Simulation summary

According to MACE-MPA-0 (machine-learned potential), Nb6AlSi2C3 in Cmcm, #63 has a bulk modulus K of 171 GPa.
According to optB88-vdW, In4Al2NP5 in Pm, #6 has a theoretical gap between the highest occupied and lowest unoccupied levels of 0.049 eV.
According to r2SCAN+rVV10, an iron substitutional on manganese (Fe_Mn) in Y2MnSe4 in I41/amd, #141 (1 in 4) (remark: doubtful: the cell isn't fully relaxed) has a total spin moment ms of the cell of 19 Bohr magnetons and a largest local spin magnetic moment μ_spin of 4.482 Bohr magnetons.
According to PET-OMat-S (machine-learned potential), NbIr4Al5(110) surface in P4/mmm, #123 (8.4 Å film) has a surface energy per unit area of 1.8 J/m².
At the HSE level, a neutral Sb interstitial in CaCu6Sb4 in P3 (33-atom cell) shows an electronic DOS in a window of about ±0.4 eV centered on the Fermi energy of 0.302 states/eV per atom.
According to SevenNet-l3i5 (machine-learned potential), RuPtAl2 in P4/mmm has a V/N of 14 Å3/atom.
According to HSE, Sc3CoGa3Ge2 in P31m, #157 has an electronic DOS in a window of about ±0.4 eV centered on the Fermi energy of 0.215 states/eV per atom.
According to r2SCAN+D3(BJ), AlSI in Pmn21, #31 has a length of lattice vector a of 3.816 Å, a length of lattice vector b of 9.087 Å, a lattice constant c of 5.142 Å, a calculated density of 3.463 g/cc, an average nearest-neighbor distance ⟨dNN⟩ of 2.344 Å and a mean separation ⟨d⟩ between aluminum and its 4 closest neighbors of 2.344 Å.
According to GGA-PBEsol, the (101) surface of TiBi2 in I4/mcm (6.7 Å film) has an electronic DOS in a window of about ±0.2 eV centered on the Fermi energy of 0.763 states/eV per atom.
According to GGA-PBEsol, Co3PdNi2 in P4/mmm, #123 has an electronic DOS in a window of about ±0.2 eV centered on the Fermi energy of 1.226 states/eV per atom, a spin polarization ratio near the Fermi energy of -75.10 % and a largest local spin magnetic moment μ_spin of 1.762 Bohr magnetons.
At the SCAN+rVV10 level, Al3GaSe2S2 in Cm shows a hole effective mass (harmonic mean over directions) of 0.485 mₑ.
According to r²SCAN, a neutral Cu vacancy (site 1 of 2) in Cu3GeTe4 in I-42m (32-atom cell) has a mean outward displacement of first-shell atoms from the defect site of -0.096 Å and a maximum host-atom displacement of 0.100 Å.
According to r²SCAN, ordered Sn2.5Ge0.5N4 in R-3m, #166 has a hole effective mass (harmonic mean over directions) of 0.807 mₑ, a Hill shear modulus of 111.0 GPa, a Hill Young's modulus EH of 279.2 GPa, a ΔH_mix relative to Ge3N4 (Fd-3m) and Sn3N4 (Fd-3m) of 37.98 meV per atom, a polycrystalline Poisson's ratio ν (Hill average) of 0.258 and an empirically predicted hardness HV of 16.76 GPa.
According to HSE, O substituting for N in Sr2N2I in C2/c (1 in 12) (remark: doubtful: the cells may differ in a second way, such as a distortion that only some of them made, so their differences needn't come from the stated change) has an electronic DOS in a window of about ±0.4 eV centered on the Fermi energy of 0.128 states/eV per atom.
At the HISS level, the (100) surface of HfZrTi2As2 in I4mm (3.7 Å film) shows an electronic DOS in a window of about ±0.2 eV centered on the Fermi energy of 0.882 states/eV per atom.
At the HSE level, a neutral calcium monovacancy (V_Ca) (next to 2 Ca and 6 Mg) in Ca4Mg3 in R-3, #148 (28-atom cell) shows an electronic DOS in a window of about ±0.4 eV centered on the Fermi energy of 0.747 states/eV per atom.
According to optB88-vdW, the (010) surface of Cs2SiH2F4 in C2/m (11.8 Å film) has a theoretical minimum direct band gap of 4.982 eV.
At the HSE level, neutral rhodium on the manganese site (Rh_Mn) in MgMn2Rh3 in P4/mmm, #123 (24-atom cell, from the pure elements) (remark: doubtful: it includes the strain energy of another functional's geometry) shows an energy of formation of 1.1 eV.
According to r2SCAN+D3(BJ)-ATM+SOC, In3Se4 in R-3m has an electronic DOS in a window of about ±0.2 eV centered on the Fermi energy of 0.154 states/eV per atom.
At the rev-vdW-DF2 level, Sn2SiGeO6 in C2/m shows a calculated density of 5.989 g/cc, an average nearest-neighbor distance ⟨dNN⟩ of 1.948 Å, a length of lattice vector a of 11.47 Å, a length of lattice vector b of 2.857 Å, a lattice constant c of 7.345 Å and a cell angle beta (conventional cell) of 90.86 degrees.
At the HSE level, Cu2Al5(101) surface in I4/mmm, #139 (8.3 Å film) (remark: doubtful: it includes the strain energy of another functional's geometry) shows a surface energy per unit area of 1.2 J/m².
According to r²SCAN, an iron substitutional on ruthenium (Fe_Ru) in Ta3Ru in Fm-3m, #225 (1 in 8) has an electronic DOS in a window of about ±0.4 eV centered on the Fermi energy of 0.657 states/eV per atom.
According to N12, Y3Sb2Se(11-20) surface in P-3m1, #164 (6.4 Å film) has a WF of 3.3 eV.
According to r2SCAN+D3(BJ), a two-dimensional structure of In3Ga3S2Te4 in Cm, #8 (3 layers) has a CBM effective mass of 0.31 mₑ.
At the HSE12 level, Y2IrSi(010) surface in Amm2, #38 (4.1 Å film) shows a WF of 2.8 eV.
According to r2SCAN+D3(BJ), Al substituting for Ti in 1T-TiTe2 in P-3m1 (1 in 9) has an electronic DOS in a window of about ±0.4 eV centered on the Fermi energy of 0.401 states/eV per atom.
According to r²SCAN, the (11-20) surface of In3Ga2As4Sb in R3m (6.4 Å film) has an ionization potential (IP) of 5.1 eV.
At the GGA-PBEsol level, NiAgIn2 in Imm2 shows an electronic DOS in a window of about ±0.2 eV centered on the Fermi energy of 0.420 states/eV per atom, a mean Fermi velocity ⟨vF⟩ of 7.611 10⁵ m/s, a Hill shear modulus of 36.43 GPa, a Hill Young's modulus EH of 96.23 GPa, a polycrystalline Poisson's ratio ν (Hill average) of 0.321 and a vL (polycrystal) of 3.915 km s⁻¹.
At the HSE level, the (11-20) surface plane of lead hafnate (PbHfO3) in R-3, #148 (8.5 Å film) shows an ionization potential (IP) of 6.7 eV.
At the mBEEF level, the (100) surface of Ta3NbV in C2/m (19.8 Å film) (remark: doubtful: it includes the strain energy of another functional's geometry) shows a surface energy per unit area of 2.6 J/m².
According to r²SCAN, a gold substitutional on gallium (Au_Ga) (site 1 of 2) in α′-gallium(III) sulfide in Cc, #9 (1 in 24) has a substitution energy E_sub of 3.6 eV.
At the MACE-MPA-0 (machine-learned potential) level, Co2WSi2(100) surface in I4/mmm, #139 (3.5 Å film) shows a surface energy per unit area of 2.2 J/m².